{"formula": "diamond cubic Si", "sg": "Fd-3m", "case": "interstitial Mn, charge +2, spin 5/2, about Td symmetry, nucleus: Mn with 10 Si at 2.48 to 2.77 Å, part of the defect and with the most spin", "xc": "r²SCAN on HSE06 geometries", "remark": "transition-metal guests' couplings missed their lab check; the orbital term is left out, and may be large", "isotropic ⁵⁵Mn hyperfine coupling a [MHz]": -49.8, "axial ⁵⁵Mn hyperfine coupling b (A∥ = a + 2b) [MHz]": 0.00}
{"formula": "InGaZnO4", "sg": "P2/m", "case": "Mn on Ga's site, Ga and Zn ordered in rows, charge 0, spin 2, about Cs symmetry, nucleus: Mn with 5 O at 1.90 to 1.97 Å, part of the defect and with the most spin", "xc": "DFT-HSE06", "remark": "transition-metal guests' couplings missed their lab check; the orbital term is left out, and may be large", "isotropic ⁵⁵Mn hyperfine coupling a [MHz]": -132, "axial ⁵⁵Mn hyperfine coupling b (A∥ = a + 2b) [MHz]": -33.2}
{"formula": "beta-gallium oxide", "sg": "C2/m", "case": "manganese atom occupying a gallium lattice site (MnGa), charge 0, spin 2, on the Ga site with 6 O at a mean 2.00 Å, about C1 symmetry, nucleus: Mn with 6 O at 1.92 to 2.21 Å, part of the defect and with the most spin", "xc": "PBEsol on HSE06 geometries", "remark": "transition-metal guests' couplings missed their lab check; the orbital term is left out, and may be large", "isotropic ⁵⁵Mn hyperfine coupling a [MHz]": -112, "axial ⁵⁵Mn hyperfine coupling b (A∥ = a + 2b) [MHz]": 30.3}
{"formula": "4H-silicon carbide", "sg": "P6₃mc", "case": "manganese atom occupying a silicon lattice site (MnSi), 4H polytype, charge -1, spin 2, on the quasi-cubic site of Si, about Cs symmetry, nucleus: Mn with 4 C at 2.01 to 2.04 Å, part of the defect and with the most spin", "xc": "r²SCAN on HSE06 geometries", "remark": "transition-metal guests' couplings missed their lab check; the orbital term is left out, and may be large", "isotropic ⁵⁵Mn hyperfine coupling a [MHz]": -39.7, "axial ⁵⁵Mn hyperfine coupling b (A∥ = a + 2b) [MHz]": -19.1}
{"formula": "beta-silicon nitride", "sg": "P6₃/m", "case": "manganese atom occupying a silicon lattice site (MnSi), charge -1, spin 2, about Cs symmetry, nucleus: Mn with 4 N at 1.85 to 1.93 Å, part of the defect and with the most spin", "xc": "r²SCAN on HSE06 geometries", "remark": "transition-metal guests' couplings missed their lab check; the orbital term is left out, and may be large", "isotropic ⁵⁵Mn hyperfine coupling a [MHz]": -80.0, "axial ⁵⁵Mn hyperfine coupling b (A∥ = a + 2b) [MHz]": -28.8}
{"formula": "monoclinic HfO2", "sg": "P21/c", "case": "Mn on Hf's site, charge +1, spin 2, about C1 symmetry, nucleus: Mn with 6 O at 1.84 to 2.07 Å, part of the defect and with the most spin", "xc": "DD-PBE0 on HSE06 geometries", "remark": "transition-metal guests' couplings missed their lab check; the ground state is unsure; the orbital term is left out, and may be large", "isotropic ⁵⁵Mn hyperfine coupling a [MHz]": -96.1, "axial ⁵⁵Mn hyperfine coupling b (A∥ = a + 2b) [MHz]": 2.90}
{"formula": "wurtzite gallium nitride", "case": "manganese atom occupying a gallium lattice site (MnGa), charge -1, spin 5/2, about C3v symmetry, nucleus: Mn with 4 N at 2.07 to 2.08 Å, part of the defect and with the most spin", "xc": "DD-PBE0 on HSE06 geometries", "remark": "transition-metal guests' couplings missed their lab check; the orbital term is left out, and may be large", "isotropic ⁵⁵Mn hyperfine coupling a [MHz]": -104, "axial ⁵⁵Mn hyperfine coupling b (A∥ = a + 2b) [MHz]": 0.21}